Formula; Symmetry; Case; Functional; Result
rhombohedral LaAl3(BO3)4; R32, no. 155; temperature: 300, grain: 20; hybrid DFT (HSE06); lattice thermal conductivity along the c axis at 300 K (BTE, HSE06) 7.76 W/(m·K)
cubic Sc3AsSe3; Pm-3m, no. 221; -; DFT (r2SCAN); "rigidity modulus 53 GPa; elastic modulus (E) 130 GPa"
hexagonal ScW2C3; P6_3/mmc, no. 194; -; DFT (r2SCAN); formation energy per atom -0.2 eV per atom
orthorhombic calcium silicon nitride(110) slab; P2_12_12_1, no. 19; -; DFT (r2SCAN); surface energy per unit area 1.7 J/m²